Within GGA-PBE, Be(P) in a sheet of MnPTe₃ (1-in-6 replacement) (remark: doubtful) is found to have a work function of 4.5 eV.

orthorhombic CoSiW(100) surface (Pnma) (film 6.0 angstroms in thickness) was studied in GGA-PBE, where its work function equals 4.5 eV.

Within BLYP, the (110) surface of Mn2CoNi (P4/mmm) (4.0 Å film) (remark: doubtful) is found to have a work function of 4.1 eV.

monoclinic B₂ScV(010) surface (P2₁/m) (film 4.6 angstroms in thickness) was studied in GGA-PBE, where its work function equals 3.7 eV.

trigonal AuCuSb₂(101̄0) surface (P3̄m1) (film 14.8 angstroms in thickness) was studied in GGA-PBEsol, where its work function equals 4.4 eV.

The (112̄0) surface of hexagonal titanium arsenide (TiAs) (P6₃/mmc) (film 9.1 angstroms in thickness) was studied in GGA-PBE, where its work function equals 4.2 eV.

Within GGA-PBE, the (110) surface of cubic nickel disilicide (NiSi₂) (Fm3̄m) (film 9.5 angstroms in thickness) is found to have a work function of 4.7 eV. In the lab, NiSi2 (Fm-3m) shows a work function of 5.03 eV.

The (101̄0) surface of trigonal diniobium carbide (Nb₂C) (P3̄m1) (film 16.3 angstroms in thickness) was studied in GGA-PBE, where its work function equals 3.3 eV.